Calculations on GaSb (R-3m, rhombohedral) with HSE06 (remark: doubtful: it includes the strain energy of another functional's geometry) yield an enthalpy of formation of -0.2 eV per atom. Experimentally, GaSb (zincblende, F-43m) has a formation enthalpy of -44 kJ/mol, or -0.228 eV/atom (298 K).
With RPA@r2SCAN, we obtain for WNb (Fd-3m, cubic) an enthalpy of formation of -0.1 eV per atom.
Calculations on TaSnTiSe6 (P3m1, trigonal) with r2SCAN+rVV10 yield an enthalpy of formation of -0.9 eV per atom.
Calculations on PbSnGe4S2Te4 (Cm, monoclinic) with r²SCAN yield an enthalpy of formation of -0.2 eV per atom.
Calculations on Pd5CdAs (P4/mmm, tetragonal) with MACE-MPA-0 (machine-learned potential) yield an enthalpy of formation of -0.4 eV per atom.
With rev-vdW-DF2, we obtain for ordered PbCaI0.5Br3.5 (Cm, monoclinic) an enthalpy of formation of -1.7 eV per atom.
Calculations on YGaF6 (R-3) with PET-MAD-S 1.6 (machine-learned potential) yield an enthalpy of formation of -3.7 eV per atom.
Calculations on CuCNTe (R3m) with PET-OMat-S+D3(BJ) (machine-learned potential) yield an enthalpy of formation of 0.4 eV per atom.
With SevenNet-l3i5 (machine-learned potential), we obtain for HfSi2GeO8 (Cmm2, orthorhombic) an enthalpy of formation of -2.5 eV per atom.
Calculations on Pt2RuSc3 (P4/mmm, tetragonal) with PET-OMat-S (machine-learned potential) yield an enthalpy of formation of -1.0 eV per atom.
Calculations on NaZn2AlSe3S (Cm) with LDA yield an enthalpy of formation of -0.9 eV per atom.
Calculations on ZnRh2NiC (P4/mmm) with HSE06 yield an enthalpy of formation of -0.2 eV per atom.
Calculations on Mo4GeC2Sb (P-6m2, hexagonal) with GGA-PBEsol yield an enthalpy of formation of -0.1 eV per atom.
With r²SCAN, we obtain for TaTiSi2 (Pmc21, orthorhombic) an enthalpy of formation of -0.6 eV per atom.
Calculations on MnCo (Pm-3m, cubic) with vdW-DF yield an enthalpy of formation of -0.1 eV per atom.
With RPA@r2SCAN, we obtain for AlSi (P21/m, monoclinic) an enthalpy of formation of 0.2 eV per atom.